Computed values

gas-phase dissociation InMeF(dmp) → InF(dmp) + CH3, dmp: 3-dimethylaminopropyl / r2SCAN-D4//ωB97X-D3(BJ) (remark: not checked against measurements) / bond dissociation energy (BDE) at 0 K 2.45 eV
gas-phase dissociation CoMe2 → CoMe + CH3 / ωB97M-V//ωB97X-D3(BJ) (remark: not checked against measurements) / bond dissociation energy (BDE) at 0 K 2.09 eV
removal of PF3 from gaseous Pd(PF3)3 to leave Pd(PF3)2 / ωB97M-V//ωB97X-D3(BJ) (remark: not checked against measurements) / bond dissociation energy (BDE) at 0 K 0.96 eV
gas-phase dissociation Si(nPr)F2 → Si(nPr)F + F / r2SCAN-D4//ωB97X-D3(BJ) (remark: not checked against measurements) / bond dissociation energy (BDE) at 0 K 5.48 eV
reaction CuF(NH2)(g) → Cu(NH2)(g) + F(g) / B2GP-PLYP-D3(BJ)//ωB97X-D3(BJ) (remark: not checked against measurements; the double hybrid and the other functionals disagree) / bond dissociation energy (BDE) at 0 K 3.41 eV
removal of NH2 from gaseous MoO(NH2) to leave MoO / CCSD(T)//ωB97X-D3(BJ) (remark: not checked against measurements; some of this molecule's thresholds have a large triples correction) / bond dissociation energy (BDE) at 0 K 4.05 eV
the gas-phase dissociation TaF5(OH2) → TaF5 + H2O / ωB97M-V//ωB97X-D3(BJ) (remark: not checked against measurements) / bond dissociation energy (BDE) at 0 K 0.92 eV
gas-phase dissociation NiPr2 → NiPr + iPr, parent molecule: diisopropylaminyl radical / B2GP-PLYP-D3(BJ)//ωB97X-D3(BJ) (remark: not checked against measurements) / bond dissociation energy (BDE) at 0 K 3.00 eV